| Crystal | Symmetry | System | Method | Energy relative to the unstrained cell [meV/atom] | Shear stress [GPa] |
|---|---|---|---|---|---|
| O8SiSnZn4 | F-43m | under +2.4% shear between [110] and [001] | r2SCAN | 1.381 | 1.733 |